Simulation summary

RhSbS (P2_13, cubic) | vdW-DF2 (remark: doubtful: it includes the strain energy of another functional's geometry) | enthalpy of formation -0.40 eV atom⁻¹
HfTiS4 (P-3m1), 2 + 2 superlattice | HSE06+D3 | hole conductivity effective mass (directional harmonic mean) 0.291 m₀
Ti2WAl2Ga (C2/m, monoclinic) | PBEsol | K0 147 GPa
Cs2MnCdBr6 (P-6m2, hexagonal), 2 + 2 superlattice | PBEsol (remark: not the ground state; doubtful) | hole conductivity effective mass (directional harmonic mean) 1.558 m₀
Ta4WRu (P4/mmm) | r²SCAN | enthalpy of formation -0.25 eV atom⁻¹
Zr4Mn3Rh (P4/mmm, tetragonal) | PET-OMat-S (machine-learned potential) | enthalpy of formation -0.29 eV atom⁻¹
3R-TaS2 | SCAN (remark: doubtful: it includes the strain energy of another functional's geometry) | enthalpy of formation -1.14 eV atom⁻¹; vs measured: TaS2 (hexagonal): formation enthalpy -354 kJ/mol (298 K)
Zr2CoNiGe2 (P21/c), 2 + 2 superlattice | optB88-vdW | density of states within about 0.4 eV of the Fermi energy 0.666 states/eV per atom
Pd2AuZn (P4/mmm) | HSE06 | density of states within about 0.4 eV of the Fermi energy 0.234 states/eV per atom | Hill-averaged shear modulus GH 37.42 GPa | Young's modulus (Voigt–Reuss–Hill average) 103.6 GPa | elastic stiffness c11 209.8 GPa | elastic stiffness c12 86.76 GPa | elastic stiffness c13 148.1 GPa
AgCu2 (Cmcm, orthorhombic) | MACE-MPA-0 (machine-learned potential) | elastic Debye temperature θD 270.4 K
CoNiCu2 (Imm2, orthorhombic) | PET-OMat-S (machine-learned potential) | enthalpy of formation 0.11 eV atom⁻¹
CaMgSbH (P-6m2) | HSE06 | theoretical density 3.747 g cm⁻³ | average nearest-neighbor distance 2.446 Å | cell parameter a 4.669 Å | length of lattice vector c 4.394 Å | average Mg nearest-neighbor distance 2.197 Å